Computed values

intermetallic LaPd2Al3 [No. 191]
functional: r2SCAN meta-GGA
density: 6.45 g/cm³
energy above competing phases: -39 meV/atom
cohesive energy: 4.70 eV/atom
states at Fermi level: 0.45 per eV per atom

CaCuAs [P63/mmc]
functional: GGA-PBE
density: 4.87 g/cm³
energy above competing phases: -89 meV/atom
cohesive energy: 3.62 eV/atom
states at Fermi level: 0.03 per eV per atom